| Crystal | System | Method | Remark | Result |
|---|---|---|---|---|
| amorphous Ga-Zn oxide (Ga:Zn = 2:1) | Ga atom (bonded to 4 O; 3.15 Å from the defect) at an O vacancy (charge 0; the missing O was bonded to 2 Ga and 1 Zn; nearest metals Ga at 1.4 Å, Ga at 1.7 Å, Zn at 2.3 Å, Ga at 3.1 Å and Ga at 3.1 Å) | HSE06 on r2SCAN geometries | such values missed their lab check; a learned potential made the glass | C_Q (e²qQ/h) of ⁷¹Ga 13.4 MHz |
| amorphous 2:3:1 indium-gallium-zinc oxide | Ga atom (bonded to 5 O at 1.82 to 2.12 Å), defect-free, quenched sample 5 | DFT (r2SCAN) | such values missed their lab check; a learned potential made the glass | C_Q (e²qQ/h) of ⁷¹Ga -14.1 MHz; ηQ 0.52 |
| amorphous 1:4:1 indium-gallium-zinc oxide | Ga atom (bonded to 4 O; 4.00 Å from the defect) at an O vacancy (charge +2; the missing O was bonded to 3 Ga; nearest metals Ga at 1.7 Å, Ga at 2.3 Å, Ga at 2.3 Å, Ga at 3.4 Å and Ga at 3.6 Å) | HSE06 on r2SCAN geometries | such values missed their lab check; a learned potential made the glass | C_Q (e²qQ/h) of ⁷¹Ga 13.2 MHz |
| amorphous In-Ga mixed oxide with a molar In-to-Ga ratio of 1:5 | Ga atom (neighbours O at 1.88, 1.92, 1.93 and 1.94 Å; H at 1.69 Å; nearest metal Ga at 2.80 Å; 1.69 Å from the defect) at an O vacancy holding one H (charge +1; as H on metal; the missing O was bonded to 4 Ga; nearest metals Ga at 1.9 Å, Ga at 2.1 Å, Ga at 2.5 Å, Ga at 2.7 Å and Ga at 3.0 Å) | LAK on r2SCAN geometries | such values missed their lab check; a learned potential made the glass; the structure isn't a minimum in HSE06; includes a lasting rearrangement of the glass | C_Q (e²qQ/h) of ⁷¹Ga 19.9 MHz; ηQ 0.24 |